Calculated properties

r2SCAN on r2SCAN+rVV10 geometries predicts that a surface O atom (bonded to 2 H and 2 La; donating an H bond to Cl, donating an H bond to O; 0.2 Å above the adsorbate-free surface's top heavy atom) beside intact adsorbed HfCl4 on hydroxylated hexagonal La$_2$O$_3$(0001) with a surface OH concentration of 10.0 × 10¹⁴ cm⁻² (coverage 0.83 per nm²) (remark: one of several forms of this termination; the surface is metastable, as it has a lower form; a bond of the surface opens) has a Bader atomic charge q(O) in the electronic ground state of -1.38 e. r2SCAN on r2SCAN+rVV10 geometries gives a surface O atom (bonded to Si, and to O of the adsorbate; 1.3 Å below the adsorbate-free surface's top heavy atom) beside adsorbed atomic O on α-cristobalite SiO$_2$(101) containing 4.9 Si–H bonds per nm² (coverage 0.61 per nm²) (remark: at best metastable, as a reacted form is lower; a bond of the surface opens; less sure, as electrons probably drifted into a level that the hole pulls down) a Bader charge of O with the core hole (hole charge included) of -0.46 e. r2SCAN on r2SCAN+rVV10 geometries predicts that a surface O atom (bonded to 2 Hf, and to C of the adsorbate; 0.1 Å above the adsorbate-free surface's top heavy atom) beside intact adsorbed W(CO)6 on pristine monoclinic HfO$_2$($\bar{1}$11) (coverage 0.76 per nm²) has a Bader atomic charge q(O) in the electronic ground state of -1.30 e and a Bader charge of O with the core hole (hole charge included) of -0.78 e. DFT (r2SCAN) gives a sulfur-for-oxygen substitution complexed with a lithium-for-gallium substitution in monoclinic Ga$_2$O$_3$ (charge 0, on the Ga site with 4 O at 1.84 to 1.87 Å and the O site with 3 Ga at 1.84 to 1.94 Å) an average partial charge from Bader analysis of 2 oxygen atoms 3.3 Å away from the defect center of -1.31 e, a Q_Ga (Bader, single atom at r = 3.4 Å from the defect centre) of 1.88 e, a Q_O (Bader, single atom at r = 3.4 Å from the defect centre) of -1.31 e, a Q_O (Bader, single atom at r = 3.5 Å from the defect centre) of -1.31 e, an average partial charge from Bader analysis of 2 gallium atoms 3.5 Å away from the defect center of 1.97 e and a Q_O (Bader, single atom at r = 3.6 Å from the defect centre) of -1.30 e. DFT (r2SCAN) gives a gallium-for-zirconium substitution complexed with a chlorine-for-oxygen substitution in baddeleyite (O$_2$Zr) (charge 0, on the O site with 3 Zr at 2.05 to 2.16 Å) a Q_O (Bader, single atom at r = 5.0 Å from the defect centre) of -1.36 e, a Q_O (Bader, single atom at r = 5.2 Å from the defect centre) of -1.35 e, a Q_O (Bader, single atom at r = 5.3 Å from the defect centre) of -1.31 e and a Q_O (Bader, single atom at r = 5.4 Å from the defect centre) of -1.34 e. DFT (r2SCAN) gives an oxygen-for-nitrogen substitution complexed with a magnesium-for-boron substitution in BN [F$\bar{4}$3m] (charge 0, atom: O with 3 B at 1.58 Å and 1 Mg at 1.81 Å, part of the defect) a ground-state q$_{Bader}$(O) of -1.59 e. r2SCAN on r2SCAN+rVV10 geometries predicts that an O atom (in C6O5W; bonded to C; 5.2 Å above the adsorbate-free surface's top heavy atom) of reacted W(CO)6 (split into C6O5W (on Ga and N) and O (on Ga)) on pristine GaN (10$\bar{1}$0) facet (coverage 1.01 per nm²) (remark: other products may be lower) has a Bader atomic charge q(O) in the electronic ground state of -1.10 e. DFT (r2SCAN) gives an O atom (bonded to 3 Al at 1.77 to 1.88 Å; 2.4 Å from the defect's centre; 3.7 Å into the amorphous Al2O3 from the electrode's outer plane) at an O vacancy (2.2 Å into the amorphous Al2O3 from the electrode's outer plane) in a stack of amorphous Al$_2$O$_3$ sandwiched between TiN(001) electrodes (remark: one small model of the interface; the stack has a lower, rebuilt form) a net atomic charge of O from Bader analysis of the ground state of -1.77 e and a number of extra electrons on the core-ionised atom in bands within approximately 1 eV of the Fermi level of 0.00. DFT (r2SCAN) predicts that an aluminum-for-silicon substitution complexed with an aluminum-for-silicon substitution in hafnon (HfO$_4$Si) (charge 0, atom: O with 1 O at 1.49 Å, 1 Al at 1.85 Å and 1 Hf at 2.12 Å, 1.9 Å from the defect) has a ground-state q$_{Bader}$(O) of -0.79 e and a shift in the QTAIM atomic charge of O from its value in the defect-free crystal of 0.69 e. r2SCAN on r2SCAN+rVV10 geometries predicts that a surface O atom (bonded to 2 Ti, and to Si of the adsorbate; 1.1 Å below the adsorbate-free surface's top heavy atom) beside intact adsorbed trisilylamine on hydroxylated anatase TiO$_2$(001) at a terminal OH coverage of 4.7 nm⁻² (coverage 0.78 per nm²) (remark: the real surface's full reconstruction is left out) has a Bader atomic charge q(O) in the electronic ground state of -1.40 e and a Bader charge of O with the core hole (hole charge included) of -0.86 e. r2SCAN on r2SCAN+rVV10 geometries gives an O atom (bonded to C, and to Pd of the surface; accepting an H bond from O) of intact adsorbed acetylacetone (enol) on clean Pd(111) (coverage 0.95 per nm²) a Bader atomic charge q(O) in the electronic ground state of -1.12 e, a Bader charge of O with the core hole (hole charge included) of -0.74 e and an adsorbate Bader electron gain in the core-hole state (overstates charge transfer) of 0.71. r2SCAN on r2SCAN+rVV10 geometries predicts that an O atom (bonded to 2 Ta of the surface) of adsorbed atomic O on distorted cubic TaN(100) without adsorbates (coverage 0.65 per nm²) (remark: the thin slab distorts; the surface is metastable, as it has a lower form; a lower magnetic state wasn't used; a bond of the surface opens) has a Bader atomic charge q(O) in the electronic ground state of -1.16 e, a Bader charge of O with the core hole (hole charge included) of -0.74 e and an adsorbate Bader electron gain in the core-hole state (overstates charge transfer) of 0.59. r2SCAN on r2SCAN+rVV10 geometries gives an O atom (in CO; bonded to C) of the adsorbed product of the step W(CO)6 → W(CO)5* + CO* on clean Pt(111) (coverage 0.94 per nm²) (remark: the program warned about the relaxation's electronic state; the product may have lower forms) a Bader atomic charge q(O) in the electronic ground state of -1.06 e, a Bader charge of O with the core hole (hole charge included) of -0.70 e and an adsorbate Bader electron gain in the core-hole state (overstates charge transfer) of 0.90. r2SCAN on r2SCAN+rVV10 geometries predicts that a surface O atom (bonded to H, and to Si of the adsorbate; donating an H bond to O; 0.2 Å above the adsorbate-free surface's top heavy atom) beside reacted SiH2Cl2 (split into Cl2H2OSi (with OH from the slab, with no bond to the surface) and H (on Ge)) on Ge(100)-2×1 surface saturated with H–Ge–Ge–OH dimers, all oriented the same way within a row (coverage 0.78 per nm²) (remark: other products may be lower) has a Bader atomic charge q(O) in the electronic ground state of -1.53 e and a Bader charge of O with the core hole (hole charge included) of -0.91 e. DFT (r2SCAN) gives a silicon-for-yttrium substitution complexed with a fluorine-for-oxygen substitution in cubic O$_3$Y$_2$ [Ia$\bar{3}$] (charge +2, on the Y site with 6 O at 2.25 to 2.33 Å) an average partial charge from Bader analysis of 3 oxygen atoms 3.6 Å away from the defect center of -1.45 e, a Q_O (Bader, single atom at r = 4.0 Å from the defect centre) of -1.45 e, a Q_Y (Bader, single atom at r = 4.1 Å from the defect centre) of 2.19 e, a Q_O (Bader, single atom at r = 4.2 Å from the defect centre) of -1.46 e, a Q_O (Bader, single atom at r = 4.3 Å from the defect centre) of -1.45 e and a Q_Y (Bader, single atom at r = 4.4 Å from the defect centre) of 2.19 e. DFT (r2SCAN) gives a scandium vacancy complexed with a fluorine-for-oxygen substitution in cubic O$_3$Sc$_2$ [Ia$\bar{3}$] (charge -2, on the Sc site with 6 O at 2.12 Å) an average partial charge from Bader analysis of 2 oxygen atoms 3.4 Å away from the defect center of -1.38 e, a Q_O (Bader, single atom at r = 3.5 Å from the defect centre) of -1.31 e, a Q_Sc (Bader, single atom at r = 3.5 Å from the defect centre) of 2.06 e and an average partial charge from Bader analysis of 2 scandium atoms 4.1 Å away from the defect center of 2.06 e. r2SCAN on r2SCAN+rVV10 geometries gives an O atom (bonded to C and Ru, and to Ru of the surface; O-C 1.39 Å, O-Ru 2.08 Å, O-surface Ru 2.04 Å) of intact adsorbed Ru(acac)3 on clean Ru(0001) (coverage 0.63 per nm²) (remark: partly dissociated, with a bond stretched by over 18%) a Bader atomic charge q(O) in the electronic ground state of -1.02 e, a Bader charge of O with the core hole (hole charge included) of -0.69 e and an adsorbate Bader electron gain in the core-hole state (overstates charge transfer) of 0.83. r2SCAN on r2SCAN+rVV10 geometries predicts that an O atom (in NO; bonded to N) of reacted NO (inserted into a surface Si-Si bond) on H-terminated Si(100)-(2×1) (one H per dimer atom) (coverage 0.85 per nm²) (remark: other products may be lower; less sure, as electrons probably drifted into a level that the hole pulls down) has a Bader charge of O with the core hole (hole charge included) of -0.41 e, a spin moment on the oxygen atom in the core-hole final state of 0.04 μ_B and an adsorbate Bader electron gain in the core-hole state (overstates charge transfer) of 0.80. r2SCAN on r2SCAN+rVV10 geometries predicts that a surface O atom (bonded to Si, and to Zr of the adsorbate; accepting 2 H bonds from N; 0.2 Å above the adsorbate-free surface's top heavy atom) beside reacted ZrCp(NMe2)3 (turned into C11H24N3Zr (with H from the slab, on O)) on (0001) surface of β-Si$_3$N$_4$ with OH and NH coverages of 6.0 and 6.0 nm⁻² (coverage 0.67 per nm²) (remark: the surface is metastable, as it has a lower form; other products may be lower) has a Bader atomic charge q(O) in the electronic ground state of -1.55 e and a Bader charge of O with the core hole (hole charge included) of -0.89 e. r2SCAN on r2SCAN+rVV10 geometries predicts that a surface O atom (bonded to H and Zn, and to Sn of the adsorbate; donating an H bond to O; 0.1 Å below the adsorbate-free surface's top heavy atom; one of 2 alike) beside the adsorbed product of the step O-H* + Sn(NMe2)4 → O-Sn(NMe2)3* + HNMe2 on wurtzite ZnO(10$\bar{1}$0) hydroxylated to 3.0 terminal and 3.0 bridging OH plus 3.0 adsorbed H$_2$O per nm² (coverage 0.75 per nm²) (remark: the product may have lower forms) has a Bader atomic charge q(O) in the electronic ground state of -1.30 e, a Bader charge of O with the core hole (hole charge included) of -0.83 e and a range of initial-state O 1s core-level shifts among like atoms (max − min) of 0.09 eV. r2SCAN on r2SCAN+rVV10 geometries gives an O atom (in CH3O3S; bonded to S, and to Cu of the surface) of reacted MeSO3H (split into CH3O3S (on Cu) and H (on O)) on pristine Cu$_2$O (111) facet (coverage 0.81 per nm²) (remark: another termination may be more stable; the surface is metastable, as it has a lower form; includes a rearrangement of the slab; other products may be lower) a Bader atomic charge q(O) in the electronic ground state of -1.31 e, a Bader charge of O with the core hole (hole charge included) of -0.77 e and an adsorbate Bader electron gain in the core-hole state (overstates charge transfer) of 0.22. DFT (r2SCAN) predicts that an yttrium-for-hafnium substitution complexed with an aluminum-for-hafnium substitution in ordered Hf$_{0.5}$Zr$_{0.5}$O$_2$ [Pc] (polar orthorhombic phase, Hf and Zr in alternate (001) planes, charge -2) has a Q_O (Bader, single atom at r = 3.2 Å from the defect centre) of -1.34 e, an average partial charge from Bader analysis of 2 oxygen atoms 3.4 Å away from the defect center of -1.33 e, a q$_{Bader}$(O) for one atom 3.5 Å from the defect center (lower of 2 distinct values at this distance) of -1.43 e, a net Bader charge of one oxygen atom located 3.5 Å from the center of the defect, for the higher-valued of 2 kinds of site there of -1.27 e, a Q_O (Bader, single atom at r = 3.9 Å from the defect centre) of -1.33 e and a Q_Hf (Bader, single atom at r = 4.2 Å from the defect centre) of 2.64 e. r2SCAN on r2SCAN+rVV10 geometries gives an O atom (in O2; bonded to O, and to As of the surface) of reacted O3 (split into O2 (on As and Ga) and O (on As and Ga)) on pristine In$_{0.5}$Ga$_{0.5}$As (110) facet (coverage 0.69 per nm²) (remark: the alloy is an ordered stand-in; other products may be lower; less sure, as electrons probably drifted into a level that the hole pulls down) a Bader charge of O with the core hole (hole charge included) of -0.39 e and an adsorbate Bader electron gain in the core-hole state (overstates charge transfer) of 0.66. r2SCAN on r2SCAN+rVV10 geometries predicts that an O atom (in C2H3O2; bonded to C; accepting an H bond from O) of reacted acetic acid (split into C2H3O2 (on Ta) and H (on O)) on amorphous Ta$_2$O$_5$ surface at a coverage of 4.7 OH per nm² (coverage 0.79 per nm²) (remark: one small patch, and a learned potential made the glass; the surface is metastable, as it has a lower form; other products may be lower) has a Bader atomic charge q(O) in the electronic ground state of -1.24 e, a Bader charge of O with the core hole (hole charge included) of -0.70 e and an adsorbate Bader electron gain in the core-hole state (overstates charge transfer) of 0.21.